Calculated properties

DFT (LDA) run on ZrPt2S2Se4 in #8, atomically thin sheet, number of layers: 4 (remark: doubtful) finished: CBM depth below vacuum = 5.1 eV
BEEF-vdW run on Fe4GaSn2Ge in #107 (remark: doubtful: it includes the strain energy of another functional's geometry) finished: formation enthalpy = 0.2 eV atom⁻¹
MACE-MPA-0 (machine-learned potential) run on Ca2Nb3O8 in #12, Bi atom occupying a Nb lattice site (site 2 of 2), substituted fraction x = 1/6 finished: energy of substitution = 3.3 eV
DFT-HSE06 run on MgScPt in #189, (10-10) facet, 6.1 Å thick finished: calculated band-gap energy = 0.0 eV
DFT-PBEsol run on NiSbAs in #31, neutral antisite Ni on the As sublattice, supercell size: 24 atoms, reference: pure elements finished: ΔE_f = 1.6 eV
SOGGA11 run on Cd7HgSe7Te in #156, Au atom occupying a Cd lattice site (site 1 of 7), substituted fraction x = 1/21 (remark: doubtful) finished: total spin magnetic moment of the cell = 0.312 μ_B, maximum local spin moment = 0.069 μ_B
DD-PBE0 run on AgNCO in #11, Ru atom occupying an Ag lattice site, substituted fraction x = 1/8 finished: calculated largest gap near E_F = 3.428 eV, calculated HOMO-LUMO gap = 3.428 eV, total spin magnetic moment of the cell = 3 μ_B, maximum local spin moment = 2.131 μ_B
DFT-r2SCAN run on HfCoGe in #129, neutral Ge vacancy, supercell of 24 atoms finished: average outward displacement of the defect's nearest neighbors = -0.028 Å, largest displacement of a host atom = 0.199 Å
SCAN run on Sr5Si2Bi in #140, neutral Si vacancy, supercell of 32 atoms finished: density of states within about 0.4 eV of the Fermi energy = 0.403 states/eV per atom
r²SCAN+SOC run on MoRh3Zn2 in #123, (101) facet, 8.2 Å thick finished: surface formation energy = 2.3 J/m2
DFT-PBEsol run on InAl3P4 in #115 finished: calculated largest gap near E_F = 1.270 eV, calculated HOMO-LUMO gap = 1.270 eV
DFT-PBEsol run on MoFe2Pt3 in #123, (101) facet, 10.5 Å thick finished: net magnetization = 1.1 μ_B/atom
MACE-MPA-0 (machine-learned potential) run on ScTiIr in #62, (100) facet, 9.7 Å thick finished: surface formation energy = 1.6 J/m2
MN12-SX run on cadmium oxide (CdO) in #160 finished: calculated largest gap near E_F = 0.976 eV, calculated HOMO-LUMO gap = 0.976 eV [measured: CdO (phase not stated): band gap = 0.84 eV (indirect)]
DFT-r2SCAN run on HfIr2In in #139, (100) facet, 8.6 Å thick finished: work function φ = 4.3 eV
HISS run on Au3Ag6In2, slab model of the (001) surface, around 10 Å in thickness, indices relative to the ordered structure's axes, outermost Ag exchanged for Cu finished: calculated band-gap energy = 0.0 eV